Compound; Case; Method; Remark; Lowest-energy charge state with the Fermi level at the Si0.5Ge0.5 valence band edge [e]; Stable charge q at the Si0.5Ge0.5 conduction-band edge Fermi level position [e]
missing germanium atom near the interface of pseudomorphic Si0.5Ge0.5 on Si(001); distance into Si0.5Ge0.5 from interface 1: 3.5 Å, first coordination shell of 2 Ge and 2 Si; HSE06; "one site in one model; shallow levels aren't counted; a nearby site is lower; a lower state of another sort isn't counted"; 0.00; -2
SiO2 on pseudomorphic Si0.5Ge0.5(001) with the in-plane lattice constant of Si; Si dangling bond (backed by two Si and one Ge, a model of the Pb1 centre) near the interface, in the Si0.5Ge0.5, 1.0 Å away from interface 1; r²SCAN; "one site in one model; shallow levels aren't counted"; 0.00; -1
interstitial H near the interface of HfO2/SiO2 on Si0.5Ge0.5(001) strained to Si; 6.7 Å into the Si0.5Ge0.5 from interface 1, the upper (001) face of Si0.5Ge0.5 against SiO2, bonded to 1 Ge + 1 Si at charge +1, bonded to 1 Si at charge -1; TASK; "one site in one model; shallow levels aren't counted; includes a wider rearrangement of the stack; its depth differs with its charge"; 1; -1